compound & method & remark & E_bind at the most favourable binding site, free-atom reference, positive when bound [eV] & ETS (through-sheet penetration, free atom = 0) [eV] & energy change from an adatom on the pristine sheet to the most stable site [eV] & transition-state energy for passing through the sheet, relative to an adatom on the pristine sheet [eV] \\
\hline
single Cs atom on free-standing monolayer 1H-TaS2 with a single Ta vacancy & r2SCAN+rVV10 on rev-vdW-DF2 geometries & this method missed its lab check; noisy, as this method makes the sheet falsely magnetic & 3.97 & 1.16 & -0.26 & 4.88 \\